compound  symmetry  case  functional  remark  result
Fr$_2$KH$_3$  Immm, No. 71  -  r2SCAN with spin–orbit coupling  -  valence spin splitting 0.00 meV; valence spin splitting coefficient α 0.00 eV Å; conduction spin splitting 0.00 meV; conduction spin splitting coefficient α 0.00 eV Å
Cs$_2$Np$_2$(PO$_4$)F$_7$  P2$_1$/c, No. 14  -  r2SCAN+U  -  electrons per atom (filled shells, Cs 5p) 5.9; band centre from the valence band top (filled shells, Cs 5p) -6.37 eV; electrons per atom (filled shells, Np 6d) 1.2; band centre from the valence band top (filled shells, Np 6d) -4.59 eV; electrons per atom (filled shells, Np 5f) 3.6; band centre from the valence band top (filled shells, Np 5f) -1.00 eV
Cs$_2$TcICl$_5$  I4mm, No. 107  -  DFT-HSE06  -  calculated band gap 2.6 eV
tachyhydrite (CaMg$_2$Cl$_6$·12H$_2$O)  -  -  DFT-HSE06  -  calculated band gap 6.8 eV
Zr$_4$N$_3$  C2/m, No. 12  -  DFT-r2SCAN  -  resistivity times mean free path along worst axis 22.4 ×10⁻¹⁶ Ω m²
Pd4SnSi3  Pm  -  DFT-r2SCAN  -  nearest neighbours (Pd–Si) 2.42 Å; nearest neighbours (Pd–Sn) 2.64 Å
Pu2ZnSi3  Fmmm  -  DFT-r2SCAN  -  states at Fermi level with spin-orbit coupling 0.69 per eV per atom
Ba₂CeAg₂S₅  C2/m  -  r2SCAN+rVV10  -  nearest neighbours (Ag–S) 2.50 Å; nearest neighbours (Ce–S) 2.70 Å; nearest neighbours (Ba–S) 3.11 Å
Fr$_4$TlBr$_5$  I4, No. 79  -  r2SCAN+rVV10  -  electron mass (in the ab plane) 18 m_e; electron mass (along c) 0.28 m_e
AgGaSnTe$_4$  I-4, No. 82  -  r2SCAN+rVV10  -  volume 33 Å³ per atom
Y4SnAsS2  Imma  -  DFT-r2SCAN  -  absorption of a small sphere in water (400 to 700 nm) 16 μm²/μm³; absorption of a small sphere in water (700 to 1350 nm) 10 μm²/μm³
C17H14ClN3O4  C2/c  -  r2SCAN+rVV10  -  distance to the next valence band 0.02 eV
LiNpS2  I41/amd  -  r2SCAN shifted to the HSE06 gap  -  refractive index at 589 nm (across c) 1.98; refractive index at 589 nm (along c) 2.68
Ra3CoNb2O9  P-3m1  -  r2SCAN+U  -  nearest neighbours (Nb–O) 1.93 Å; nearest neighbours (Co–O) 2.18 Å; nearest neighbours (Ra–O) 2.92 Å
Cu$_3$In$_3$Ta$_2$S$_8$  C2, No. 5  -  r2SCAN with spin–orbit coupling  -  valence spin splitting 0.00 meV; conduction spin splitting 24 meV; conduction spin splitting coefficient α 0.22 eV Å
Mn$_2$Ru$_3$Ga  Cmmm, No. 65  -  DFT-r2SCAN  -  elastic constant (C11) 393 GPa; elastic constant (C12) 81.4 GPa; elastic constant (C13) 168 GPa; elastic constant (C22) 392 GPa; elastic constant (C23) 166 GPa; elastic constant (C33) 306 GPa
CsBiGeCl$_6$  P312, No. 149  -  r2SCAN shifted to the HSE06 gap with spin–orbit coupling  -  refractive index at long wavelengths 1.90; electronic permittivity 3.61; refractive index at 589 nm 1.98; birefringence at long wavelengths 0.018; birefringence at 589 nm 0.025; Abbe number 15
Zr$_2$Ti$_4$N$_3$S$_3$  C2/c, No. 15  -  DFT-r2SCAN  -  nearest neighbours (Ti–N) 2.11 Å; nearest neighbours (Zr–N) 2.21 Å; nearest neighbours (Ti–S) 2.56 Å
EuMg2Bi2  P-3m1  -  r2SCAN+rVV10 shifted to the HSE06 gap  -  calculated onset above band gap 0.06 eV; onset of direct absorption at 10 per μm 1.78 eV; direct absorption at 589 nm 8.9 per μm; efficiency of an ideal solar cell 0.5 μm thick by direct absorption 29.4 %
Ba$_3$Au$_2$Ga$_2$  Immm, No. 71  -  DFT-r2SCAN  -  nearest neighbours (Ga–Ga) 2.48 Å; nearest neighbours (Au–Ga) 2.69 Å; nearest neighbours (Ba–Ga) 3.36 Å; nearest neighbours (Ba–Au) 3.51 Å
BaCa$_2$O$_3$  P-3m1, No. 164  -  r2SCAN shifted to the HSE06 gap  -  refractive index at long wavelengths 1.89; electronic permittivity 3.57; refractive index at 589 nm 1.93; birefringence at long wavelengths 0.005; birefringence at 589 nm 0.009; Abbe number 32
Tl3Ca2NpSe6  C2/m  -  r2SCAN+rVV10  -  electron density of states mass 6.9 m_e; effective density of conduction states at 300 K 4.5e+20 per cm³; distance to the next conduction band of its spin 0.00 eV; hole mass 0.65 m_e; hole density of states mass 0.73 m_e; effective density of valence states at 300 K 1.6e+19 per cm³
C$_2$HN$_3$PbS  Pbca, No. 61  -  r2SCAN+rVV10  -  mean electron mass 0.57 electron masses
V$_2$ReSi  Ama2, No. 40  -  DFT-r2SCAN  -  interband ε2 (3 eV) 26; interband ε2 (5 eV) 10
LaIrGa  P-62m  -  DFT-r2SCAN  -  volume 21 Å³ per atom
zinc-blende ZnSe  -  -  DFT-r2SCAN  -  mean Bader basin volume (Zn) 14.7 Å³; mean Bader basin volume (Se) 30.8 Å³
ordered BaSe$_{0.5}$S$_{0.5}$  R-3m, No. 166  -  GW (G₀W₀@r2SCAN)  -  calculated least direct gap 3.87 eV; quasiparticle weight at valence top 0.78; quasiparticle weight at conduction bottom 0.82; calculated band gap with spin-orbit coupling 3.56 eV; calculated least direct gap with spin-orbit coupling 3.76 eV
Nb$_2$PdAl$_3$  P6$_3$/mmc, No. 194  -  DFT-r2SCAN  -  quadrupole coupling size (Pd) 94.3 MHz; highest NQR line (Pd) 28.3 MHz; field gradient Vzz (Al) -0.98 ×10²¹ V/m²; field gradient's asymmetry (Al) 0.64; quadrupole coupling size (Al) 3.48 MHz; highest NQR line (Al) 0.979 MHz
Mg6Sb5  R-3c  -  r2SCAN+rVV10  metallic, and in good metals electrons carry most of the heat  bulk over shear modulus 8.00; longitudinal sound speed 3.58 km/s; transverse sound speed 1.17 km/s; mean sound speed 1.33 km/s; Debye temperature 130 K; minimum lattice thermal conductivity 0.36 W/(m K)
MnRh$_{14}$Zn  Amm2, No. 38  -  DFT-r2SCAN  -  mean Bader basin volume (Mn) 10.1 Å³; mean Bader basin volume (Rh) 14.2 Å³; mean Bader basin volume (Zn) 10.7 Å³
TiMnRhIr  F-43m, No. 216  193Ir Mössbauer spectrum  DFT-r2SCAN  -  isomer shift against Ir metal (Ir) 0.87 mm/s; quadrupole splitting (Ir) 0.00 mm/s
Cs$_4$AgAu$_3$  Pmm2, No. 25  -  DFT-r2SCAN  -  electrons per atom (filled shells, Cs 5p) 6.0; band centre from the Fermi level (filled shells, Cs 5p) -10.16 eV; electrons per atom (filled shells, Ag 4d) 9.9; band centre from the Fermi level (filled shells, Ag 4d) -4.30 eV; electrons per atom (filled shells, Au 5d) 9.9; band centre from the Fermi level (filled shells, Au 5d) -3.68 eV